Computed values

| compound | case | functional | remark | maximal displacement magnitude among host atoms [Å] | strain energy in the host matrix [eV] |
|---|---|---|---|---|---|
| subsurface Cl_i in Al3Ti(110) (Al termination) | 1.4 chlorine atoms per nm², in the most stable of the sites lying 2.15 to 5 Å under the surface | rev-vdW-DF2 | metastable, as a structure with a displaced host atom lies over 1 eV lower | 0.73 | 2.83 |